Simulation summary

r²SCAN predicts that the (102) surface of Mg2SnSiN4 [I-42m] has a surface formation energy of 1.91 J/m^2.
r²SCAN predicts that the A15 Mo3Ir(211) surface has a surface formation energy of 2.96 J/m^2.
r²SCAN gives the Mg4Te3Se(010) surface [Pmn2_1, no. 31] a surface formation energy of 0.37 J/m^2.
r²SCAN gives the (10-10) surface of Nd2Mn3Cu9As7 [P-6] a surface formation energy of 0.97 J/m^2.
r²SCAN predicts that the (112) surface of MgGa2SnN4 [I-42m] (remark: may be polar) has a surface formation energy of 2.05 J/m^2.
GGA-PBEsol gives the (11-20) facet of hafnium zirconium nitride HfZr5N6 [P6_3/mcm, no. 193] a surface formation energy of 2.21 J/m^2.
r2SCAN+rVV10 predicts that the (001) surface of Cu2SnSeS2 [Cmc21] has a surface formation energy of 0.46 J/m^2.
r²SCAN gives the (211) facet of magnesium thioaluminate (MgAl2S4) [I-4, no. 82] (remark: may be polar) a surface formation energy of 0.77 J/m^2.